Calculated properties

crystal; space group; case; method; remark; result
AuGaTe₃; P-1; (0 1 0) facet, 19.2 Å film; HSE06; -; EA 4.51 eV
Ti₆CBi₂; I4/mmm; -; SOGGA; doubtful: the average over energy may be far from the value at the Fermi level itself, and can even change the other way; near-Fermi-level density of states (DOS, window half-width ≈ 0.2 eV) 1.012 states/eV per atom